Simulation summary

Task: estimate the HSE06 result for a gold interstitial in diamond cubic silicon (μ_tot(q = 0) = 1 μB, μ_tot(q = -1) = 0 μB, q = 0 in a metastable atomic configuration) (remark: one charge is never the lowest (negative U); one vibration describes it poorly; from an extrapolated curve; such values missed their lab check).
Answer: Huang–Rhys factor on the q = -1 potential energy surface, starting from the q = 0 structure 67

Q: What does scalar-relativistic Hartree-Fock give for a neutral Mn atom interacting with a neutral Ni atom in vacuum (head-on approach along the lowest potential curve found, at the stated c.m. energy) (remark: not checked against measurements)?
A: The distance of closest approach at 3000 eV is 0.3651 Å.

Task: estimate the PBE0-D3(BJ)//ωB97X-D3(BJ) result for F⁻ production by DEA to gas-phase TaF5(CO) with TaF4(CO) as the neutral fragment (remark: not checked against measurements).
Answer: thermochemical reaction threshold ΔE(0 K) 2.44 eV

Q: What does HISS + one-dimensional multiphonon theory with HSE06 coupling give for oxygen-site sulfur in monoclinic hafnium oxide (P21/c) (O site, CN = 3 (Hf), d_avg = 2.08 Å, M = 0 μB (q = +4), 1 μB (q = +3), metastable at q = +3) (remark: it has rearranged away from the named sites; the same atoms are lower as another defect; a lower electronic state was found; one charge is never the lowest (negative U); the host also self-traps holes; the repulsion is overstated; depends on where the coupling is taken; such values missed their lab check badly, and real capture can be far faster)?
A: The direct multiphonon hole capture cross-section at 300 K, charge state +3 is 8.3e-23 cm².

Task: estimate the r2SCAN+rVV10 result for Ce-alloyed polar Pca2₁ Hf0.5Zr0.5O2 with Ce on 6.25% of cation sites ((111) film, -2% biaxial strain, Hf15Zr15Ce2O64 SQS cell, single domain, axis 1 = long axis, axis 3 ∥ P (fluorite reference)) (remark: not checked against measurements).
Answer: C11 423 GPa, C22 410 GPa, C33 389 GPa, C23 143 GPa, C13 139 GPa and C12 179 GPa

Task: estimate the r2SCAN+rVV10//rev-vdW-DF2 result for the dissociation of adsorbed SiH into adsorbed H and Si on Rh(111) with 7.9 preadsorbed CO per nm² (in-plane cell area 1.01 nm²) (remark: the same calculation in rev-vdW-DF2 missed its lab check on clean surfaces' barriers; the barrier may be too high, as the path starts above the reactants' lowest state; the slab's lower magnetic state isn't used; the clean surface's value is doubtful).
Answer: transition-state energy relative to that on the clean surface, both referenced to the gas phase 0.42 eV

Task: estimate the LAK ΔSCF on r2SCAN geometries result for an In atom (neighbours O at 2.11, 2.13, 2.15, 2.22 and 2.27 Å; H at 1.82 Å; nearest metal Zn at 3.17 Å; 1.82 Å from the defect) at interstitial H (charge -1; as H on metal; nearest metals In at 1.8 Å, In at 2.1 Å, Zn at 2.2 Å, Zn at 2.8 Å and Ga at 3.0 Å) in amorphous In-Ga-Zn oxide (In:Ga:Zn = 4:1:1) (remark: not checked against measurements; a learned potential made the glass; the structure isn't a minimum in HSE06; usually not the lowest form at this charge; without the cell's charged background, about 0.2 eV higher per unit of positive charge).
Answer: In 3d core-level binding energy shift relative to the In average in the defect-free film -0.42 eV

Q: What does harmonic transition-state theory on RPBE//rev-vdW-DF2 give for the loss of one H atom from adsorbed SiH2Cl to the Ir(111) surface, leaving SiHCl* and H* (remark: the saddle is mainly another motion than the bond's breaking)?
A: The log10 of the rate constant of the forward reaction in s⁻¹ at 200 °C is 11.6, the log10 of the rate constant of the forward reaction in s⁻¹ at 300 °C is 11.7, the log10 of the rate constant of the forward reaction in s⁻¹ at 400 °C is 11.8 and the log10 of the reverse rate constant in s⁻¹ at 300 °C, per site at unit coverages is 4.0.

Task: estimate the r2SCAN-D4/SMD//B3LYP-D4 result for Ge–O bond cleavage in Ge(OH)3-OGe(OH)3 (a cluster model of GeO2) by H2O2 in aqueous solution with the reagent's O–O bond left intact (3 additional explicit H₂O, etchant at 1 mol L⁻¹, associative reaction path) (remark: this method missed its lab check).
Answer: free energy of the pre-reaction complex with respect to the isolated reactants at 25 °C 2.5 kJ/mol, Gibbs free energy of the first intermediate (adduct) relative to the separated reactants at 25 °C 25.3 kJ/mol, second-intermediate free energy referenced to the free reactants (adduct, 25 °C) 29.5 kJ/mol, ΔG(separated reactants → Ge-O cleavage TS3) at 25 °C 34.8 kJ/mol and Gibbs free energy of the product complex relative to the separated reactants at 25 °C 22.5 kJ/mol

Q: What does RPBE-D3//r2SCAN+rVV10 give for Ti(NMe2)4 adsorbed on 4H-SiC(0001), with one H on each top Si atom (molecular adsorption, coverage 1.02 nm⁻²) (remark: not checked against measurements)?
A: The energy of adsorption, negative when adsorption is favorable is -0.59 eV.

Q: What does HSE06 + transition-state theory with a kT/h prefactor give for host O atom near the interface of a-Al2O3 on a-InGaZn4O7 (0.1 Å into the amorphous Al2O3 from interface 1, total charge +1, reaction: O-H → H on another O, sought towards the channel's middle) (remark: one path at one site in one model; not checked against measurements)?
A: The log10 kf (kf in s⁻¹, ZPE-corrected) at 125 °C is 10.9, the log10 kf (kf in s⁻¹, ZPE-corrected) at 400 °C is 12.0, the log10 kr (s⁻¹, ZPE-corrected, T = 125 °C) is 9.9 and the log10 kr (s⁻¹, ZPE-corrected, T = 400 °C) is 11.4.

Task: estimate the B2GP-PLYP-D3(BJ)//ωB97X-D3(BJ) result for the dissociation of NbO2(OH) into NbO(OH) and O in the gas phase (remark: not checked against measurements).
Answer: dissociation energy at 0 K 6.93 eV

Task: estimate the r2SCAN ΔSCF on r2SCAN+rVV10 geometries result for a C atom (bonded to 3 H and N; one of 2 alike) of intact adsorbed HNMe2 on bare (10-10) face of AlN (coverage = 1.08/nm2) (remark: not checked against measurements).
Answer: core-level C 1s binding-energy shift (relative to C bonded to 3 H and N in gaseous HNMe2) 0.08 eV, initial-state part of the C 1s shift (relative to C bonded to 3 H and N in gaseous HNMe2) 1.55 eV and final-state (screening) part of the C 1s shift (relative to C bonded to 3 H and N in gaseous HNMe2) -1.47 eV

Task: estimate the LDA result for Mg-doped layered hexagonal ZnO (16.7% of cation sites, layers held flat) (in-plane lattice fixed to that of wurtzite (0001) at +2% biaxial strain, one Zn40Mg8O48 special quasirandom structure) (remark: the same calculation in HSE06 missed its lab check).
Answer: calculated bandgap energy (counting any defect levels) 1.53 eV

Q: What does ωB97X-D3(BJ) give for gaseous Ge(OMe)⁺ (singlet, cation of: methoxogermanium)?
A: The ZPE correction is 1.140 eV, the lowest harmonic vibrational frequency is 133 cm-1 and the largest harmonic wavenumber is 3211 cm-1.

Q: What does ωB97M(2)//PBE0-D3(BJ) give for the gas-phase reaction cyclo[CH(SiI3)CHCHCHCH] → cyclo[C(SiI2)CHCHCHCH] + HI (remark: the same calculation in ωB97M-V missed its lab check on main-group barriers)?
A: The ΔH‡(298 K), single step is 277.3 kJ/mol.

Q: What does r2SCAN-D4//ωB97X-D3(BJ) give for the gas-phase dissociative electron attachment e⁻ + SiEt(OMe) → Si(OMe) + C2H5⁻ (remark: not checked against measurements)?
A: The thermochemical reaction threshold ΔE(0 K) is 3.13 eV.

Q: What does PBEsol ΔSCF on HSE06 geometries give for an O atom (bonded to 2 Hf at 1.98 to 1.99 Å with an angle of 128°; 2.5 Å into the amorphous HfO2 from the interface) in a stack of HfO2/Si(001) stack (remark: atoms' shifts narrowly missed their lab check; one small model of the interface)?
A: The ΔEB(O 1s) referenced to the average line position inside the a-HfO2 layer is -0.42 eV, the initial-state contribution to the O 1s core-level shift relative to the mean line inside the amorphous HfO2 is -0.21 eV and the O 1s binding-energy shift due to final-state effects (reference: average line inside the amorphous HfO2 film) is -0.21 eV.

Q: What does ωB97M-V//ωB97X-D3(BJ) give for gaseous MoCpCl(CO)⁺ (cation of: carbonylchloro(cyclopentadienyl)molybdenum) (remark: a ground state's spin is unsure)?
A: The ground state multiplicity M is 2.

Task: estimate the HSE06 on r2SCAN geometries result for an O atom (bonded to 3 In and 1 Zn; 3.58 Å from the defect) at an O vacancy (charge 0; the missing O was bonded to 3 In; nearest metals In at 2.0 Å, In at 2.1 Å, In at 2.3 Å, In at 2.9 Å and Zn at 3.2 Å) in a-In–Ga–Zn–O with cation ratio In:Ga:Zn = 10:1:1 (remark: such values missed their lab check; a learned potential made the glass; it may ionize in a larger cell).
Answer: ¹⁷O QCC (C_Q) 3.46 MHz

Task: estimate the r2SCAN+rVV10//rev-vdW-DF2 result for the surface species SiCl3N(C(CH3)(NCH3))(CH3) on mixed-terminated (Co/Si) CoSi(100) (remark: the same calculation in rev-vdW-DF2 missed its lab check on binding energies; a lower, chelated state may have been missed; the slab's lower magnetic state isn't used).
Answer: adsorption Gibbs free energy ΔG_ads(T, p) at T = 200 °C and p = 10 Pa, harmonic approximation 0.04 eV, adsorption Gibbs free energy ΔG_ads(T, p) at T = 300 °C and p = 10 Pa, harmonic approximation 0.36 eV and adsorption Gibbs free energy ΔG_ads(T, p) at T = 400 °C and p = 10 Pa, harmonic approximation 0.67 eV

Task: estimate the harmonic transition-state theory on r2SCAN+rVV10//rev-vdW-DF2 result for the loss of one H atom from adsorbed SiH2(CH3)2 to the Cu(111) surface, leaving SiH(CH3)2* and H* (remark: the same calculation in rev-vdW-DF2 missed its lab check on barriers).
Answer: log10 of the rate constant of the forward reaction in s⁻¹ at 200 °C 12.8, log10 of the rate constant of the forward reaction in s⁻¹ at 300 °C 12.8, log10 of the rate constant of the forward reaction in s⁻¹ at 400 °C 12.8, log10 of the reverse rate constant in s⁻¹ at 300 °C, per site at unit coverages 9.7 and log10 γ at 300 °C, γ = reaction probability per gas-surface collision 0.0

Q: What does ωB97M-V//ωB97X-D3(BJ) give for the unimolecular decomposition CF3NO⁻ → O⁻ + CF3N in vacuum (parent molecule: trifluoronitrosomethane) (remark: not checked against measurements)?
A: The energy change on dissociation at 0 K is 5.36 eV.

Task: estimate the transition-state theory on r2SCAN+rVV10 result for one HCl molecule in fluorosilicate glass (SiOF) with 7% F (modelled as Si36F8O68) (at one cell's bottleneck, centred 2.53 Å from the nearest atom of the undisturbed glass, closest contact H to F 1.75 Å) (remark: not checked against measurements; the glass is a bond-switching model; may hold only below about 10^5 Pa; uncertain by an order of magnitude or more; a real film may be far more permeable).
Answer: decimal logarithm of the permeability P (mol m⁻¹ s⁻¹ Pa⁻¹) of that simulation cell in the dilute-gas limit at 25 °C -20.0

Q: What does HSE06 give for oxygen-site nitrogen paired with oxygen-site nitrogen in wurtzite zinc oxide (P63mc) (lowest-energy structure taken separately for each charge) (remark: the pair may not be bound; its two charges lie on unlike sites or axes; not checked against measurements)?
A: The CTL (-1/-2) referenced to the valence band edge, cell volume changed hydrostatically by -1.5% is 2.316 eV, the CTL (-1/-2) referenced to the valence band edge, cell volume changed hydrostatically by +1.5% is 2.271 eV, the thermodynamic transition level ε(-1/-2) relative to the valence band maximum under -2% biaxial strain in the (001) plane is 2.258 eV, the thermodynamic transition level ε(-1/-2) relative to the valence band maximum under +2% biaxial strain in the (001) plane is 2.316 eV, the (-1/-2) charge transition level above the VBM at -1% strain under uniaxial stress along [100], most favorable defect orientation is 2.273 eV and the (-1/-2) charge transition level above the VBM at +1% strain under uniaxial stress along [100], most favorable defect orientation is 2.282 eV.

Q: What does PBEsol give for a 2-atom tungsten nucleus on the clean TaC(100) surface (lowest-energy structure found, unreacted with the surface) (remark: the same calculation in r2SCAN+rVV10 missed its lab check)?
A: The average adatom–adatom binding energy per atom of the cluster, isolated-adatom reference (positive = attractive) is 1.30 eV, the energy cost of splitting off one atom as an isolated adatom is 2.60 eV, the per-atom energy with the bulk metal as zero is 2.71 eV and the average binding energy per atom of the supported cluster, free-atom reference (positive = bound) is 6.43 eV.

Task: estimate the HSE06 result for A15 Nb3Ga (Pm-3n) (r2SCAN structure) (remark: the lattice has imaginary phonons at 295 K in one or more functionals).
Answer: ρ₀λ figure of merit in the constant-mean-free-path approximation 7.77 ×10⁻¹⁶ Ω m²

Task: estimate the dielectric-dependent range-separated hybrid r2SCAN result for Ti substituting for Pt in free-standing monolayer 1T-PtSe2.
Answer: preferred charge state when the Fermi level lies at the middle of the band gap 0.00 e, maximum stable charge state 1 e and lowest stable charge state -1 e

Task: estimate the r2SCAN-D4//ωB97X-D3(BJ) result for gaseous C3F6 (name: hexafluoropropene).
Answer: ionization energy (adiabatic) 10.08 eV

Task: estimate the harmonic transition-state theory on rev-vdW-DF2 result for the splitting of surface-bound OH into adsorbed hydrogen and oxygen atoms on Si-terminated tetragonal WSi2(112) (remark: this method missed its lab check on barriers; the surface itself rearranges).
Answer: log10 of the rate constant of the forward reaction in s⁻¹ at 200 °C -1.1, log10 of the rate constant of the forward reaction in s⁻¹ at 300 °C 1.2, log10 of the rate constant of the forward reaction in s⁻¹ at 400 °C 2.9 and log10 of the reverse rate constant in s⁻¹ at 300 °C, per site at unit coverages 0.0

Task: estimate the harmonic transition-state theory on rev-vdW-DF2 result for H atom transfer from adsorbed CHNH to the Al-terminated RuAl(100) surface, leaving CNH* (remark: this method missed its lab check on barriers).
Answer: log10 of the rate constant of the forward reaction in s⁻¹ at 200 °C 3.2, log10 of the rate constant of the forward reaction in s⁻¹ at 300 °C 4.9, log10 of the rate constant of the forward reaction in s⁻¹ at 400 °C 6.1 and log10 of the reverse rate constant in s⁻¹ at 300 °C, per site at unit coverages 10.0

Q: What does LAK give for Lu3Ge4 (Cmcm) (relaxed using the r2SCAN functional, a the shortest axis and c the longest)?
A: The Fermi velocity averaged over the Fermi surface is 6.43 ×10⁵ m/s.